Within r2SCAN meta-GGA, α-Na2B4O7 in P-1, triclinic is found to have a cohesion energy of 6.10 eV per atom.
orthorhombic SrB4O7 in Pmn21, orthorhombic was studied in r2SCAN meta-GGA, where its cohesion energy equals 6.69 eV per atom.
Within r2SCAN+rVV10, monoclinic BaN6 in P21/m, monoclinic is found to have a cohesion energy of 4.72 eV per atom.
cubic OsTe2 in Pa-3, cubic was studied in r2SCAN+rVV10, where its cohesion energy equals 4.68 eV per atom.
Within r2SCAN meta-GGA, orthorhombic W3Al2O12 is found to have a cohesion energy of 6.43 eV per atom.
spinel Cr2HgS4 was studied in r2SCAN meta-GGA, where its cohesion energy equals 3.59 eV per atom.
Within r2SCAN meta-GGA, MgCu2-type V2Zr is found to have a cohesion energy of 4.95 eV per atom.
Within r2SCAN meta-GGA, V5Si3 in I4/mcm is found to have a cohesion energy of 5.29 eV per atom.
Within r2SCAN+rVV10, C14 Os2Y is found to have a cohesion energy of 7.49 eV per atom.
Ta3N5 in Cmcm was studied in r2SCAN meta-GGA, where its cohesion energy equals 7.22 eV per atom.
cubic V4AlS8 in F-43m, cubic was studied in r2SCAN meta-GGA, where its cohesion energy equals 4.72 eV per atom.
cubic ZrB12 in Fm-3m, cubic was studied in r2SCAN meta-GGA, where its cohesion energy equals 6.38 eV per atom.
phenakite (Be2SiO4) was studied in r2SCAN+rVV10, where its cohesion energy equals 6.48 eV per atom.
orthorhombic BiPS4 in Ibca, orthorhombic was studied in r2SCAN meta-GGA, where its cohesion energy equals 3.27 eV per atom.
Within r2SCAN meta-GGA, triclinic BaPdI4O12 in P1, triclinic is found to have a cohesion energy of 3.25 eV per atom.
Within diffusion Monte Carlo, orthorhombic CdSb in Pbca, orthorhombic (geometry optimized at the r²SCAN+rVV10 level) is found to have a cohesion energy of 1.81 eV per atom.